Simulation summary

With r2SCAN+rVV10, we obtain for (cyclopentadienyl)indium adsorbed on a full inhibitor layer of (dimethylamino)trimethylsilane (bound by SiMe3(NMe2) + H* → SiC3H9* + C2H7N; 2.8 per nm²) on amorphous SiO2 film surface with an areal OH density of 4.1/nm² (1.45 nm² periodic slab model) (remark: one patch of a glass that a learned potential made; the slab has a lower form) a shortest distance from the molecule's H to the surface's O of 2.38 Å, a h(In) of the precursor above the uppermost heavy atom of the unperturbed layer of 1.4 Å and a net charge of the adsorbed molecule by Bader charge analysis of 0.03 e.